First-principles data

## triclinic Bi1 O5 Tc1 (#2)
r²SCAN+rVV10 results
minimum optical phonon frequency at q = 0: 31 1/cm
highest zone-centre vibrational frequency including the LO shift: 976 1/cm

## orthorhombic Ca1 Ni2 O5 (#59)
r²SCAN+U results
minimum optical phonon frequency at q = 0: 90 1/cm
highest Γ-point phonon frequency without LO–TO splitting: 837 1/cm

## Rb13Ag2P5 (P63/mmc)
r²SCAN+rVV10 results
minimum optical phonon frequency at q = 0: -5 1/cm
highest Γ-point phonon frequency without LO–TO splitting: 312 1/cm